Simulation summary

According to HSE06, an O vacancy close to the interface between SiO2 and 4H-SiC(1-100) (at a depth of 2.6 Å in amorphous SiO2 from interface 2, 2-fold coordinated by Si) (remark: one site in one model; one charge is only metastable; this method missed its lab check; includes rebonding) has a vertical level above valence band of 4H-SiC (charge +1 to 0) of 1.66 eV, a relaxation energy after the vertical transition (charge +1 to 0) of 1.87 eV and a mass-weighted displacement ΔQ between the charge states (+1/0) of 3.2 amu^½ Å.